Calculated properties

Q: What does HSEsol give for CH3Br (P21/c) (on the lattice of CH3Cl)?
A: The calculated band gap Eg is 5.66 eV.